DFT results

harmonic transition-state theory on optB88-vdW//rev-vdW-DF2 gives the fragmentation Ta(CH₃)₃(NH₃)Cl₂(a) → Ta(CH₃)₂(NH₃)Cl₂(a) + CH₃(a) on (10-11)-oriented ε-TaN with nitrogen termination (remark: the same calculation in rev-vdW-DF2 missed its lab check on barriers; the barrier may be far too high, as the path may not begin at the reactant's lowest pose) a log10 of the forward rate constant in s⁻¹ at 200 °C of 7.0, a log10 of the forward rate constant in s⁻¹ at 300 °C of 8.2, a log10 of the forward rate constant in s⁻¹ at 400 °C of 9.0 and a base-10 logarithm of the per-site reverse rate constant in s⁻¹ at 300 °C and unit coverages of -6.5.
harmonic transition-state theory on optB88-vdW//rev-vdW-DF2 predicts that SiH₂I* dissociation to SiH₂* + I* on Si-terminated IrSi(011) (cell axes ordered b < a < c) (remark: the same calculation in rev-vdW-DF2 missed its lab check on barriers) has a log10 of the forward rate constant in s⁻¹ at 200 °C of 11.7, a log10 of the forward rate constant in s⁻¹ at 300 °C of 11.9, a log10 of the forward rate constant in s⁻¹ at 400 °C of 12.0 and a base-10 logarithm of the per-site reverse rate constant in s⁻¹ at 300 °C and unit coverages of 9.5.
harmonic transition-state theory on r2SCAN+rVV10//rev-vdW-DF2 predicts that the reaction Mo((CH3)3CN)2(N(CH3)2)2(NH2)* → Mo((CH3)3CN)2(N(CH3)2)(NH2)* + N(CH3)2* on Mo/N-terminated β-Mo2N(001) (remark: the same calculation in rev-vdW-DF2 missed its lab check on barriers) has a log10 of the forward rate constant in s⁻¹ at 200 °C of 11.1, a log10 of the forward rate constant in s⁻¹ at 300 °C of 11.4, a log10 of the forward rate constant in s⁻¹ at 400 °C of 11.7 and a base-10 logarithm of the per-site reverse rate constant in s⁻¹ at 300 °C and unit coverages of -5.9.
harmonic transition-state theory on rev-vdW-DF2 predicts that loss of the CF₃C(O)CC(CF₃)O ligand from Rh(CF₃C(O)CC(CF₃)O)* to the Rh(211) surface, leaving Rh* (remark: this method missed its lab check on barriers; an earlier saddle may be higher) has a log10 of the forward rate constant in s⁻¹ at 200 °C of 7.0, a log10 of the forward rate constant in s⁻¹ at 300 °C of 8.0, a log10 of the forward rate constant in s⁻¹ at 400 °C of 8.7 and a base-10 logarithm of the per-site reverse rate constant in s⁻¹ at 300 °C and unit coverages of 11.2.
harmonic transition-state theory on r2SCAN+rVV10//rev-vdW-DF2 gives the dissociation of SiOC(CH₃)(CHC(CH₃)(O))* into acac* and Si* on Ru(0001) (acac: acetylacetonate) (remark: the same calculation in rev-vdW-DF2 missed its lab check on barriers) a log10 of the forward rate constant in s⁻¹ at 200 °C of 7.1, a log10 of the forward rate constant in s⁻¹ at 300 °C of 8.2, a log10 of the forward rate constant in s⁻¹ at 400 °C of 8.9 and a base-10 logarithm of the per-site reverse rate constant in s⁻¹ at 300 °C and unit coverages of 7.1.
harmonic transition-state theory on rev-vdW-DF2 gives the reaction Si3H8* → SiH3SiH2* + SiH3* on Si-terminated tetragonal MoSi2(112) precovered with 12.1 O per nm² (1.24 nm² cell) (remark: this method missed its lab check on clean surfaces' barriers; the surface itself rearranges; the layer has a lower arrangement that the search missed; may include a further rebuilding of the surface; a lower path, on which other bonds change too, may exist; only an estimate, as no saddle converged) a log10 of the forward rate constant in s⁻¹ at 200 °C of -0.5, a log10 of the forward rate constant in s⁻¹ at 300 °C of 1.7, a log10 of the forward rate constant in s⁻¹ at 400 °C of 3.3 and a base-10 logarithm of the per-site reverse rate constant in s⁻¹ at 300 °C and unit coverages of 4.0.
harmonic transition-state theory on RPBE//rev-vdW-DF2 gives SiH₂Cl₂(ads) → SiH₂Cl(ads) + Cl(ads) on the Mo(321) surface (remark: it probably has a faster way to split; the saddle is mainly another motion than the bond's breaking; further bonds break past the saddle) a log10 of the forward rate constant in s⁻¹ at 200 °C of 11.4, a log10 of the forward rate constant in s⁻¹ at 300 °C of 11.7, a log10 of the forward rate constant in s⁻¹ at 400 °C of 11.8, a base-10 logarithm of the per-site reverse rate constant in s⁻¹ at 300 °C and unit coverages of -18.0 and a log10 of the reactive uptake coefficient per gas-surface collision at T = 300 °C of -5.4.
harmonic transition-state theory on rev-vdW-DF2 predicts that surface decomposition of CH₃C* to CH₂C* + H* on the Al termination of θ-CuAl₂(001) (remark: this method missed its lab check on barriers; the surface itself rearranges) has a log10 of the forward rate constant in s⁻¹ at 200 °C of 0.5, a log10 of the forward rate constant in s⁻¹ at 300 °C of 2.7, a log10 of the forward rate constant in s⁻¹ at 400 °C of 4.2 and a base-10 logarithm of the per-site reverse rate constant in s⁻¹ at 300 °C and unit coverages of 7.8.
harmonic transition-state theory on RPBE//rev-vdW-DF2 predicts that NH₂* dissociation to NH* + H* on the CoSi₂(110) surface exposing both Co and Si has a log10 of the forward rate constant in s⁻¹ at 200 °C of 1.9, a log10 of the forward rate constant in s⁻¹ at 300 °C of 3.9, a log10 of the forward rate constant in s⁻¹ at 400 °C of 5.2 and a base-10 logarithm of the per-site reverse rate constant in s⁻¹ at 300 °C and unit coverages of 4.2.
harmonic transition-state theory on rev-vdW-DF2 predicts that the reaction of adsorbed TaF₂ with adsorbed H to form adsorbed TaF and adsorbed HF on the Al-terminated (110) facet of Al₃Ta (remark: this method missed its lab check on barriers; the saddle is only one stage's, and another may be higher; DFT didn't follow the whole path) has a log10 of the forward rate constant in site⁻¹ s⁻¹ at 200 °C and unit coverages of -5.6, a log10 of the forward rate constant in site⁻¹ s⁻¹ at 300 °C and unit coverages of -2.3, a log10 of the forward rate constant in site⁻¹ s⁻¹ at 400 °C and unit coverages of 0.0 and a base-10 logarithm of the per-site reverse rate constant in s⁻¹ at 300 °C and unit coverages of 10.5.
harmonic transition-state theory on r2SCAN+rVV10//rev-vdW-DF2 predicts that decomposition of adsorbed W(CH₃)₂ to adsorbed W(CH₃) and adsorbed CH₃ on the W(110) surface (remark: the same calculation in rev-vdW-DF2 missed its lab check on barriers) has a log10 of the forward rate constant in s⁻¹ at 200 °C of 4.8, a log10 of the forward rate constant in s⁻¹ at 300 °C of 6.2, a log10 of the forward rate constant in s⁻¹ at 400 °C of 7.2 and a base-10 logarithm of the per-site reverse rate constant in s⁻¹ at 300 °C and unit coverages of 6.6.
harmonic transition-state theory on RPBE//rev-vdW-DF2 gives the reaction Ni(EtCp)2* → Ni(EtCp)* + (EtCp)* on Ni-terminated δ-Ni2Si(100) (axes b < a < c) (remark: the path may rise further; only an estimate, as no saddle converged) a log10 of the forward rate constant in s⁻¹ at 200 °C of -0.5, a log10 of the forward rate constant in s⁻¹ at 300 °C of 1.6, a log10 of the forward rate constant in s⁻¹ at 400 °C of 3.2, a base-10 logarithm of the per-site reverse rate constant in s⁻¹ at 300 °C and unit coverages of -13.4 and a log10 of the reactive uptake coefficient per gas-surface collision at T = 300 °C of -15.4.
harmonic transition-state theory on optB88-vdW//rev-vdW-DF2 gives the Langmuir–Hinshelwood step H₂* + Cl* → HCl* + H* on Al/Rh-terminated RhAl(110) (remark: the same calculation in rev-vdW-DF2 missed its lab check on barriers) a log10 of the forward rate constant in site⁻¹ s⁻¹ at 200 °C and unit coverages of 0.0, a log10 of the forward rate constant in site⁻¹ s⁻¹ at 300 °C and unit coverages of 2.3, a log10 of the forward rate constant in site⁻¹ s⁻¹ at 400 °C and unit coverages of 3.9 and a base-10 logarithm of the per-site reverse rate constant in s⁻¹ at 300 °C and unit coverages of 9.5.
harmonic transition-state theory on RPBE//rev-vdW-DF2 predicts that SiHF₃(ads) → SiHF₂(ads) + F(ads) on the Ir(111) surface (remark: it probably has a faster way to split; the reactant is unbound in this method, so this means little) has a log10 of the forward rate constant in s⁻¹ at 200 °C of -2.7, a log10 of the forward rate constant in s⁻¹ at 300 °C of -0.2 and a log10 of the forward rate constant in s⁻¹ at 400 °C of 1.6.
harmonic transition-state theory on r2SCAN+rVV10//rev-vdW-DF2 predicts that cyclo[C(CCH)CHCHCHCH]* → cyclo[C(CCH)CCHCHCH]* + H* on Al/Ir-terminated IrAl(110) (remark: the same calculation in rev-vdW-DF2 missed its lab check on barriers) has a log10 of the forward rate constant in s⁻¹ at 200 °C of 8.9, a log10 of the forward rate constant in s⁻¹ at 300 °C of 9.7, a log10 of the forward rate constant in s⁻¹ at 400 °C of 10.2 and a base-10 logarithm of the per-site reverse rate constant in s⁻¹ at 300 °C and unit coverages of 6.8.
harmonic transition-state theory on rev-vdW-DF2 predicts that *CH₂CHC → *CHCHC + *H on TaSi₂(10-12) (Si-terminated) (remark: this method missed its lab check on barriers; the surface itself rearranges) has a log10 of the forward rate constant in s⁻¹ at 200 °C of 7.4, a log10 of the forward rate constant in s⁻¹ at 300 °C of 8.3, a log10 of the forward rate constant in s⁻¹ at 400 °C of 9.0 and a base-10 logarithm of the per-site reverse rate constant in s⁻¹ at 300 °C and unit coverages of 4.6.
harmonic transition-state theory on rev-vdW-DF2 predicts that the reaction W((CH3)3CN)(N(CH3)2)* → W((CH3)3CN)* + N(CH3)2* on Si-terminated tetragonal WSi2(112) (remark: this method missed its lab check on barriers) has a log10 of the forward rate constant in s⁻¹ at 200 °C of 8.0, a log10 of the forward rate constant in s⁻¹ at 300 °C of 9.0, a log10 of the forward rate constant in s⁻¹ at 400 °C of 9.7 and a base-10 logarithm of the per-site reverse rate constant in s⁻¹ at 300 °C and unit coverages of 7.4.
harmonic transition-state theory on optB88-vdW//rev-vdW-DF2 gives decomposition of adsorbed SiH₃SiH to adsorbed SiH₃ and adsorbed SiH on Ni/Si-terminated NiSi(111) (remark: the same calculation in rev-vdW-DF2 missed its lab check on barriers; the surface itself rearranges) a log10 of the forward rate constant in s⁻¹ at 200 °C of 8.6, a log10 of the forward rate constant in s⁻¹ at 300 °C of 9.3, a log10 of the forward rate constant in s⁻¹ at 400 °C of 9.7 and a base-10 logarithm of the per-site reverse rate constant in s⁻¹ at 300 °C and unit coverages of 1.2.
harmonic transition-state theory on rev-vdW-DF2 predicts that BH₂Cl(ads) → BHCl(ads) + H(ads) on the Co(0001) surface (remark: this method missed its lab check on barriers) has a log10 of the forward rate constant in s⁻¹ at 200 °C of 11.6, a log10 of the forward rate constant in s⁻¹ at 300 °C of 12.0, a log10 of the forward rate constant in s⁻¹ at 400 °C of 12.3, a base-10 logarithm of the per-site reverse rate constant in s⁻¹ at 300 °C and unit coverages of 10.2 and a log10 of the reactive uptake coefficient per gas-surface collision at T = 300 °C of 0.0.
harmonic transition-state theory on RPBE//rev-vdW-DF2 gives *Al(CH₃)F₂ → *Al(CH₃)F + *F on Al₃Ti(110) (Al-terminated) a log10 of the forward rate constant in s⁻¹ at 200 °C of 7.4, a log10 of the forward rate constant in s⁻¹ at 300 °C of 8.4, a log10 of the forward rate constant in s⁻¹ at 400 °C of 9.1, a base-10 logarithm of the per-site reverse rate constant in s⁻¹ at 300 °C and unit coverages of 11.8 and a log10 of the reactive uptake coefficient per gas-surface collision at T = 300 °C of 0.0.
harmonic transition-state theory on r2SCAN+rVV10//rev-vdW-DF2 predicts that the reaction SiF3I* → SiF3* + I* on Si-terminated PtSi(011) (axes b < a < c) (remark: the same calculation in rev-vdW-DF2 missed its lab check on barriers) has a log10 of the forward rate constant in s⁻¹ at 200 °C of 8.9, a log10 of the forward rate constant in s⁻¹ at 300 °C of 9.5, a log10 of the forward rate constant in s⁻¹ at 400 °C of 9.9, a base-10 logarithm of the per-site reverse rate constant in s⁻¹ at 300 °C and unit coverages of -5.7 and a log10 of the reactive uptake coefficient per gas-surface collision at T = 300 °C of -3.6.
harmonic transition-state theory on RPBE//rev-vdW-DF2 gives the reaction Ni(tmeda)Cl* → Ni(tmeda)* + Cl* on Al/Ni-terminated NiAl(110) (tmeda: tetramethylethylenediamine) (remark: no saddle, as the path falls straight to the products) a log10 of the forward rate constant in s⁻¹ at 200 °C of 11.4, a log10 of the forward rate constant in s⁻¹ at 300 °C of 11.7, a log10 of the forward rate constant in s⁻¹ at 400 °C of 11.8 and a base-10 logarithm of the per-site reverse rate constant in s⁻¹ at 300 °C and unit coverages of 10.6.
harmonic transition-state theory on RPBE//rev-vdW-DF2 predicts that the reaction cyclo[CH(SiI2)CHCHCHCH]* → cyclo[CH(SiI)CHCHCHCH]* + I* on Si-terminated TiSi(210) (axes b < c < a) has a log10 of the forward rate constant in s⁻¹ at 200 °C of 12.1, a log10 of the forward rate constant in s⁻¹ at 300 °C of 12.1, a log10 of the forward rate constant in s⁻¹ at 400 °C of 12.2 and a base-10 logarithm of the per-site reverse rate constant in s⁻¹ at 300 °C and unit coverages of 8.3.
harmonic transition-state theory on optB88-vdW//rev-vdW-DF2 gives the reaction Ru(acac)3* → Ru(CH3C(O)CC(CH3)O)(acac)2* + H* on Al-terminated RuAl(100) precovered with 1.2 acac per nm² (1.61 nm² cell, acac: acetylacetonate) (remark: the same calculation in rev-vdW-DF2 missed its lab check on clean surfaces' barriers; the barrier may be too high, as the path starts above the reactants' lowest state; may be too fast, as any rise to the separated fragments isn't counted) a log10 of the forward rate constant in s⁻¹ at 200 °C of -11.3, a log10 of the forward rate constant in s⁻¹ at 300 °C of -7.3 and a log10 of the forward rate constant in s⁻¹ at 400 °C of -4.4.
harmonic transition-state theory on rev-vdW-DF2 predicts that SiBrCl₂* dissociation into SiCl₂* and Br* on the Si-terminated C49-TiSi₂(021) surface (a < c < b) (remark: this method missed its lab check on barriers) has a log10 of the forward rate constant in s⁻¹ at 200 °C of 8.4, a log10 of the forward rate constant in s⁻¹ at 300 °C of 9.2, a log10 of the forward rate constant in s⁻¹ at 400 °C of 9.8 and a base-10 logarithm of the per-site reverse rate constant in s⁻¹ at 300 °C and unit coverages of 3.0.
harmonic transition-state theory on RPBE//rev-vdW-DF2 gives the reaction Ti(HN(CH3)2)(NH2)(Cp)* → Ti(NH2)(Cp)* + HN(CH3)2* on N/Ti-terminated TiN(100) a log10 of the forward rate constant in s⁻¹ at 200 °C of 13.0, a log10 of the forward rate constant in s⁻¹ at 300 °C of 13.1, a log10 of the forward rate constant in s⁻¹ at 400 °C of 13.1 and a base-10 logarithm of the per-site reverse rate constant in s⁻¹ at 300 °C and unit coverages of 8.3.